Calculated properties

V4ZnGaC2 (#187) | r²SCAN | mean Bader atomic volume of vanadium 9.6 Å³ | mean Bader atomic volume of zinc 17.3 Å³ | mean Bader atomic volume of gallium 17.9 Å³ | mean Bader atomic volume of carbon 10.5 Å³
NiAu7Zn4 (#2) | r²SCAN | mean Bader atomic volume of nickel 11.6 Å³ | mean Bader atomic volume of gold 19.2 Å³ | mean Bader atomic volume of zinc 11.7 Å³
alpha-Bi2O3 (#14) | r²SCAN | mean Bader atomic volume of bismuth 19.6 Å³ | mean Bader atomic volume of oxygen 14.8 Å³
Ba2BiAs2 (#65) | r2SCAN+rVV10 | mean Bader atomic volume of barium 28.2 Å³ | mean Bader atomic volume of bismuth 44.9 Å³ | mean Bader atomic volume of arsenic 29.1 Å³
Ca2PdAu3Al4 (#115) | r²SCAN | mean Bader atomic volume of calcium 14.2 Å³ | mean Bader atomic volume of palladium 26.3 Å³ | mean Bader atomic volume of gold 35.3 Å³ | mean Bader atomic volume of aluminum 9.3 Å³
Sr4PtI4 (#12) | r2SCAN+rVV10 | mean Bader atomic volume of strontium 21.0 Å³ | mean Bader atomic volume of platinum 48.6 Å³ | mean Bader atomic volume of iodine 53.4 Å³
Y6Pd2Si (#189) | r²SCAN | mean Bader atomic volume of yttrium 19.9 Å³ | mean Bader atomic volume of palladium 37.0 Å³ | mean Bader atomic volume of silicon 36.8 Å³
Y2PS (#166) | r²SCAN | mean Bader atomic volume of yttrium 15.1 Å³ | mean Bader atomic volume of phosphorus 29.8 Å³ | mean Bader atomic volume of sulfur 28.2 Å³
Ba2CuTeO6 (#139) | r2SCAN+U | mean Bader atomic volume of barium 21.4 Å³ | mean Bader atomic volume of copper 9.3 Å³ | mean Bader atomic volume of tellurium 8.4 Å³ | mean Bader atomic volume of oxygen 12.6 Å³
MgRhF5 (#15) | r²SCAN | mean Bader atomic volume of magnesium 5.1 Å³ | mean Bader atomic volume of rhodium 12.1 Å³ | mean Bader atomic volume of fluorine 14.5 Å³
SrBeAsF (P4/nmm) | r²SCAN | mean Bader atomic volume of strontium 17.0 Å³ | mean Bader atomic volume of beryllium 2.8 Å³ | mean Bader atomic volume of arsenic 35.8 Å³ | mean Bader atomic volume of fluorine 13.7 Å³
Ca3Y2Pt4 (#14) | r²SCAN | mean Bader atomic volume of calcium 13.3 Å³ | mean Bader atomic volume of yttrium 16.5 Å³ | mean Bader atomic volume of platinum 33.6 Å³
Sr4PdPt3 (#25) | r²SCAN | mean Bader atomic volume of strontium 19.8 Å³ | mean Bader atomic volume of palladium 31.6 Å³ | mean Bader atomic volume of platinum 33.9 Å³
Cu4Te5Se (Pmmn) | r²SCAN | mean Bader atomic volume of copper 14.3 Å³ | mean Bader atomic volume of tellurium 31.3 Å³ | mean Bader atomic volume of selenium 25.9 Å³
KCaIBr2 (#63) | r2SCAN+rVV10 | mean Bader atomic volume of potassium 22.1 Å³ | mean Bader atomic volume of calcium 14.0 Å³ | mean Bader atomic volume of iodine 51.2 Å³ | mean Bader atomic volume of bromine 41.5 Å³
C7H4CuNS2 (#82) | r2SCAN+rVV10 | mean Bader atomic volume of nitrogen 12.3 Å³ | mean Bader atomic volume of hydrogen 6.4 Å³ | mean Bader atomic volume of copper 13.9 Å³ | mean Bader atomic volume of carbon 10.6 Å³ | mean Bader atomic volume of sulfur 26.7 Å³